First-principles data

r2SCAN gives AgCd2GaS4 (Pmn21) a r.m.s. amplitude of vibration of gallium parallel to the a axis at 298 K of 0.108 Å, a root-mean-square displacement of gallium atoms along b at 298 K of 0.107 Å, an rms thermal displacement of Ga atoms parallel to c at 298 K of 0.109 Å, a r.m.s. amplitude of vibration of sulfur parallel to the a axis at 298 K of 0.115 Å, a root-mean-square displacement of sulfur atoms along b at 298 K of 0.120 Å and an rms thermal displacement of S atoms parallel to c at 298 K of 0.117 Å. r2SCAN predicts that ordered Sr0.2Ca0.8S (C2/m) (calculated at 600 K) has a cubic-to-harmonic force ratio in percent at classical thermal displacements of 24, a percent of heat-carrying phonon scattering due to four-phonon processes of 17 and a Wigner coherence term as a percentage of total κL of 8. r²SCAN+rVV10 predicts that KZnSb (P63/mmc) has a constant-volume specific heat capacity at 298 K of 0.320 J/(g K). r²SCAN and HSE06 gives LiGdP4O12 (C2/c) a maximum polar-mode LO frequency ωLO of 1338 cm-1. r2SCAN gives Ba2RhO4 (I41/acd) (calculated at 300 K) (remark: metallic, and in good metals electrons carry most of the heat; the lattice part leaves out scattering by electrons, so may be too high) a lattice contribution to the thermal conductivity of 2.4 W m⁻¹ K⁻¹, a kL (no isotope scattering) of 2.4 W m⁻¹ K⁻¹, a phonon thermal conductivity for a grain size of 100 nm of 2.0 W m⁻¹ K⁻¹, a thermal diffusivity of the lattice of 1.0 mm²/s, a volumetric heat capacity at constant volume of 2.35 MJ/(m³ K) and a heat-capacity-weighted mean anharmonic linewidth relative to frequency (%) of 5.3. r²SCAN + spin-orbit coupling predicts that electron carriers in cubic carnegieite NaAlSiO4 has an absolute Seebeck coefficient S(T = 600 K) at doping level N = 1e+18 cm⁻³ of -498 μV/K, an absolute Seebeck coefficient S(T = 600 K) at doping level N = 1e+19 cm⁻³ of -302 μV/K and an absolute Seebeck coefficient S(T = 600 K) at doping level N = 1e+20 cm⁻³ of -127 μV/K. HSE06 predicts that BaNpO4(OH)·H2O (P-1) has an electronic part of the relative permittivity (εel) of 3.08, a refr. index of 1.76, a birefringence magnitude of 0.115, a sub-bandgap reflectance of 0.075 and an electronic contribution to the polarizability of 14.1 Å³ per formula unit. r2SCAN gives KAl(CO3)2 (R-3) (calculated at 300 K) a cubic-to-harmonic force ratio in percent at classical thermal displacements of 12, a percent of heat-carrying phonon scattering due to four-phonon processes of 12 and a Wigner coherence term as a percentage of total κL of 5. r2SCAN predicts that Pd4Se (P-421c) (calculated at 300 K) (remark: metallic, and in good metals electrons carry most of the heat; the lattice part leaves out scattering by electrons, so may be too high) has an electronic thermal conductivity from the Wiedemann–Franz law at 300 K of 14 W m⁻¹ K⁻¹, a κL along a of 1.6 W m⁻¹ K⁻¹, a lattice thermal conductivity along the b axis of 1.6 W m⁻¹ K⁻¹ and a κ_lat (c axis) of 1.3 W m⁻¹ K⁻¹. r²SCAN + spin-orbit coupling gives Hg3TeSe2 (Cc) (remark: The undoped crystal's own electrons and holes change the coefficient by 10 μV/K or more up to 10¹⁹ per cm³ at 300 K, up to 10²⁰ at 600 K and up to 10²⁰ at 900 K, and the second set's often at heavier doping and lower temperature too. Those values, of which some even have their sign reversed, hang on the gap, and on giving electrons and holes the same relaxation time. r2SCAN can close a real gap. HSE06 gives these bands a gap of 0.01 eV) an electrical conductivity divided by relaxation time (undoped, third-best conducting axis, 300 K) of 0.69 ×10¹⁸ per Ω m s, an electrical conductivity divided by relaxation time (undoped, third-best conducting axis, 600 K) of 2.0 ×10¹⁸ per Ω m s and an electrical conductivity divided by relaxation time (undoped, third-best conducting axis, 900 K) of 3.6 ×10¹⁸ per Ω m s. r²SCAN+rVV10 and r²SCAN predicts that ordered MgTe0.75Se0.25 (R3m) (remark: signs depend on the cell's orientation) has a piezoelectric stress coefficient e15 of 0.09 C/m2, a piezoelectric stress coefficient e22 of -0.13 C/m2, a piezoelectric stress coefficient e31 of 0.08 C/m2 and a piezoelectric stress coefficient e33 of -0.21 C/m2. r2SCAN predicts that SrLaMgTaO6 (Pc) has an energy above the convex hull of 0.0 meV/atom, an atomisation energy per atom of 6.65 eV per atom, a volumetric mass density of 6.90 g cm⁻³ and a ΔEf with SOC of -3.402 eV per atom. HSE06 + spin-orbit coupling gives electron carriers in sodium hexafluorotitanate (Na2TiF6) (P321) (remark: The electrons are so heavy that they may hop rather than move in bands, which the calculation assumes) an absolute Seebeck coefficient S(T = 300 K) at doping level N = 1e+18 cm⁻³ of -782 μV/K, an absolute Seebeck coefficient S(T = 300 K) at doping level N = 1e+19 cm⁻³ of -584 μV/K, an absolute Seebeck coefficient S(T = 300 K) at doping level N = 1e+20 cm⁻³ of -385 μV/K and an absolute Seebeck coefficient S(T = 300 K) at doping level N = 1e+21 cm⁻³ of -187 μV/K. HSE06 predicts that MgNiGe2O6 (C2/c) has an electronic part of the relative permittivity (εel) of 3.40, a refr. index of 1.84, a birefringence magnitude of 0.039, a sub-bandgap reflectance of 0.088 and an electronic contribution to the polarizability of 11.5 Å³ per formula unit. HSE06 + spin-orbit coupling gives holes in Ba4Sn2O (P21/m) a highest power factor normalised by the relaxation time at 300 K of 2.8 ×10¹⁰ W/(m K² s), a highest power factor normalised by the relaxation time at 600 K of 4.5 ×10¹⁰ W/(m K² s) and a highest power factor normalised by the relaxation time at 900 K of 4.6 ×10¹⁰ W/(m K² s). r2SCAN predicts that Ag4HgGe2S7 (Cc) has an elastic stiffness C44 of 14.1 GPa, an elastic stiffness C55 of 17.1 GPa, an elastic stiffness C66 of 11.6 GPa, an elastic stiffness C15 of 7.0 GPa, an elastic stiffness C25 of 1.4 GPa and an elastic stiffness C35 of 5.9 GPa. r²SCAN+rVV10 predicts that AgZnGaTe3 (Cm) (calculated at 300 K) has a lattice contribution to the thermal conductivity of 2.9 W m⁻¹ K⁻¹, a kL (no isotope scattering) of 2.9 W m⁻¹ K⁻¹, a phonon thermal conductivity for a grain size of 100 nm of 1.6 W m⁻¹ K⁻¹, a thermal diffusivity of the lattice of 2.1 mm²/s, a volumetric heat capacity at constant volume of 1.36 MJ/(m³ K) and a heat-capacity-weighted mean anharmonic linewidth relative to frequency (%) of 2.2. HSE06 gives trirutile magnesium antimonate an electronic part of the relative permittivity (εel) of 3.68, a refr. index of 1.92, a birefringence magnitude of 0.083, a sub-bandgap reflectance of 0.099 and an electronic contribution to the polarizability of 11.4 Å³ per formula unit. Experiment gives it a refractive index of 1.885 (bystromite, at 589 nm). r2SCAN predicts that LaAg2Zn3 (P6/mmm) has an electron–phonon coupling constant λ of 0.59, a share of the total EPC constant due to the three lowest-frequency phonon branches of 35 %, a SC transition temperature (Tc) of 1.5 K, a superconducting critical temperature Tc (anisotropic calculation) of 1.8 K, a superconducting transition temperature from the McMillan formula of 1.7 K and a critical temperature Tc estimated with the Allen–Dynes equation of 1.7 K. r2SCAN predicts that MoCoP2 (P63/mmc) has a plasma energy ħω_p of 4.4 eV, an rms Fermi velocity √⟨v_F²⟩ of 0.47 ×10⁶ m/s, a ħω_ln of 22 meV, an Allen–Dynes root-mean-square phonon frequency ω2 of 28 meV, a λ⟨ω²⟩ of 370 meV² and a phonon energy ħω where cumulative λ(ω) reaches λ/2 of 19 meV. r²SCAN+U gives Y3MoO6 (R-3) (calculated at 600 K) a single-grain lattice thermal conductivity κl (a axis, 100 nm grain) of 5.0 W m⁻¹ K⁻¹, a single-grain lattice thermal conductivity κl (b axis, 100 nm grain) of 5.0 W m⁻¹ K⁻¹ and a lattice thermal conductivity κL of an individual 100 nm crystallite along the c axis of 4.1 W m⁻¹ K⁻¹. r2SCAN gives zinc-blende gallium arsenide (calculated at 600 K) a lattice contribution to the thermal conductivity of 19 W m⁻¹ K⁻¹, a kL (no isotope scattering) of 20 W m⁻¹ K⁻¹, a phonon thermal conductivity for a grain size of 100 nm of 10 W m⁻¹ K⁻¹, a thermal diffusivity of the lattice of 11 mm²/s, a volumetric heat capacity at constant volume of 1.79 MJ/(m³ K) and a heat-capacity-weighted mean anharmonic linewidth relative to frequency (%) of 1.1. r2SCAN gives BaCaAl4O8 (Imm2) (at 600 K) a cubic-to-harmonic force ratio in percent at classical thermal displacements of 21, a percent of heat-carrying phonon scattering due to four-phonon processes of 15 and a Wigner coherence term as a percentage of total κL of 26. r2SCAN predicts that inverse spinel zinc orthostannate (Imma) has an average on-site force constant of Zn of 149 N/m, an average on-site force constant of Sn of 437 N/m and an average on-site force constant of O of 203 N/m.